Simulation summary

A surface Hf atom (bonded to 6 O, and to O of the adsorbate; 3.2 Å below the adsorbate-free surface's top heavy atom) beside intact adsorbed AlMe2(OiPr) on amorphous HfO2 with 6.7 OH per nm² (coverage 0.84 per nm²) was studied in r²SCAN ΔSCF on r²SCAN+rVV10 geometries (remark: its lab check passed, but had no case like this; one small patch, and a learned potential made the glass; its calibration, in a metal, may not carry over; less sure for a transition metal in a compound), where its hafnium 4f7/2 ionisation energy referred to the adsorbate-free surface's vacuum level after calibration against a single measured line equals 20.86 eV.